{"compound": "elemental tantalum", "space_group": "Im-3m, cubic", "system": "biaxial tension, εxx = εyy, σzz = 0, z ⊥ (110)", "method": "DFT-r2SCAN", "remark": "past the first instability in r2SCAN", "strain normal to the plane (at 8% biaxial strain) [%]": -9.1, "strain normal to the plane (at 10% biaxial strain) [%]": -11.2, "strain normal to the plane (at 12% biaxial strain) [%]": -13.5, "strain normal to the plane (at 14% biaxial strain) [%]": -16.1}
{"compound": "lithium metatantalate", "space_group": "R3c, rhombohedral", "system": "LiNbO3-type phase, under pure shear stress on (01-12) along [01-1-1]", "method": "DFT-r2SCAN", "strain normal to the plane (at 14.9% shear strain) [%]": 0.7, "strain normal to the plane (at 15.8% shear strain) [%]": 0.8}
{"compound": "aluminium nitride", "space_group": "P6_3mc, hexagonal", "system": "ordered alloy with Mn on 1 of 8 Al sites, wurtzite-type, uncharged Al7MnN8 cell in space group P3m1, under pure shear stress along [-12-10] on (10-10), remaining stresses relaxed", "method": "DFT-r2SCAN", "strain normal to the plane (at 1.4% shear strain) [%]": 0.1, "strain normal to the plane (at 3.5% shear strain) [%]": 0.3, "strain normal to the plane (at 7% shear strain) [%]": 0.6, "strain normal to the plane (at 10.5% shear strain) [%]": 1.1, "strain normal to the plane (at 14% shear strain) [%]": 1.6, "strain normal to the plane (at 17.5% shear strain) [%]": 2.2}
{"compound": "nickel monosilicide", "space_group": "Pnma, orthorhombic", "system": "MnP-type cell with c > a > b, balanced biaxial tensile strain in (010), normal direction unconstrained", "method": "DFT-r2SCAN", "strain normal to the plane (at 4% biaxial strain) [%]": -6.5, "strain normal to the plane (at 6% biaxial strain) [%]": -9.8, "strain normal to the plane (at 8% biaxial strain) [%]": -13.0, "strain normal to the plane (at 10% biaxial strain) [%]": -15.4, "strain normal to the plane (at 12% biaxial strain) [%]": -17.3, "strain normal to the plane (at 14% biaxial strain) [%]": -18.9}
{"compound": "elemental ruthenium", "space_group": "P6_3/mmc, hexagonal", "system": "under (10-10)[0001] shear, all other stress components relaxed", "method": "DFT-r2SCAN", "strain normal to the plane (at 14.9% shear strain) [%]": 0.2, "strain normal to the plane (at 15.8% shear strain) [%]": -0.1, "strain normal to the plane (at 17.5% shear strain) [%]": -1.0}
{"compound": "elemental rhodium", "space_group": "Fm-3m, cubic", "system": "under (111)[11-2] shear, all other stress components relaxed", "method": "DFT-r2SCAN", "strain normal to the plane (at 17.5% shear strain) [%]": 2.3}
{"compound": "molybdenum", "space_group": "Im-3m, cubic", "system": "biaxial tension, εxx = εyy, σzz = 0, z ⊥ (111)", "method": "DFT-r2SCAN", "remark": "past the first instability in r2SCAN", "strain normal to the plane (at 18% biaxial strain) [%]": -10.3, "strain normal to the plane (at 20% biaxial strain) [%]": -11.1, "strain normal to the plane (at 22% biaxial strain) [%]": -11.9, "strain normal to the plane (at 24% biaxial strain) [%]": -12.6}
{"compound": "carbon", "space_group": "Fd-3m, cubic", "system": "biaxial tension, εxx = εyy, σzz = 0, z ⊥ (100)", "method": "DFT-r2SCAN", "strain normal to the plane (at 24% biaxial strain) [%]": -5.1, "strain normal to the plane (at 26% biaxial strain) [%]": -5.8, "strain normal to the plane (at 28% biaxial strain) [%]": -6.6, "strain normal to the plane (at 30% biaxial strain) [%]": -7.4, "strain normal to the plane (at 32% biaxial strain) [%]": -8.3}
{"compound": "magnesium monoxide", "space_group": "Fm-3m, cubic", "system": "under (111)[-1-12] shear, all other stress components relaxed", "method": "DFT-r2SCAN", "remark": "past the first instability in r2SCAN", "strain normal to the plane (at 17.5% shear strain) [%]": 2.3, "strain normal to the plane (at 21% shear strain) [%]": 3.2, "strain normal to the plane (at 24.5% shear strain) [%]": 4.1, "strain normal to the plane (at 28% shear strain) [%]": 5.0, "strain normal to the plane (at 31.5% shear strain) [%]": 5.9, "strain normal to the plane (at 35% shear strain) [%]": 6.8}
{"compound": "InP", "space_group": "F-43m", "system": "in shear on (111) along [1-10], other stresses relaxed", "method": "DFT-r2SCAN", "strain normal to the plane (at 21% shear strain) [%]": -0.2, "strain normal to the plane (at 24.5% shear strain) [%]": -0.4, "strain normal to the plane (at 28% shear strain) [%]": -0.7, "strain normal to the plane (at 31.5% shear strain) [%]": -1.0, "strain normal to the plane (at 35% shear strain) [%]": -1.4, "strain normal to the plane (at 38.5% shear strain) [%]": -1.9}
{"compound": "lithium metaniobate", "space_group": "R3c, rhombohedral", "system": "structure type LiNbO3, equal biaxial tensile strain parallel to (10-10), stress-free along the normal", "method": "DFT-r2SCAN", "strain normal to the plane (at 0.8% biaxial strain) [%]": -0.5, "strain normal to the plane (at 2% biaxial strain) [%]": -1.2, "strain normal to the plane (at 4% biaxial strain) [%]": -2.1, "strain normal to the plane (at 5% biaxial strain) [%]": -2.4, "strain normal to the plane (at 6% biaxial strain) [%]": -2.7, "strain normal to the plane (at 6.4% biaxial strain) [%]": -2.8}
{"compound": "Si", "space_group": "Fd-3m", "system": "ordered alloy with B on 1 of 8 Si sites, neutral Si7B cell of symmetry P-43m, in shear on (111) along [11-2], other stresses relaxed", "method": "DFT-r2SCAN", "strain normal to the plane (at 38.5% shear strain) [%]": 2.8}